Calculated properties

formula & space group & case & theory & strain normal to the (0001) plane [%] \\
\hline
AlIn5As6 & No. 156 & (0001) biaxial strain, ε = -1.5% & DFT (LDA) & 0.966 \\